[transition-state theory on r²SCAN+rVV10] isolated silver adatom on the (110) surface of copper subjected to 3% tensile biaxial strain (remark: not checked against measurements): single-path hopping rate in the second most favorable direction at 25 °C = 7.3e-06 s⁻¹, single-path hopping rate in the second most favorable direction at 100 °C = 0.024 s⁻¹, single-path hopping rate in the second most favorable direction at 250 °C = 240 s⁻¹, single-path hopping rate in the second most favorable direction at 400 °C = 41000 s⁻¹
[transition-state theory on RPBE with PBEsol's prefactor] Bi adatom on W(211) (remark: the same calculation in r2SCAN+rVV10 missed its lab check on barriers): single-path hopping rate in the second most favorable direction at 25 °C = 1.9e-07 s⁻¹, single-path hopping rate in the second most favorable direction at 100 °C = 0.0011 s⁻¹, single-path hopping rate in the second most favorable direction at 250 °C = 23 s⁻¹, single-path hopping rate in the second most favorable direction at 400 °C = 5500 s⁻¹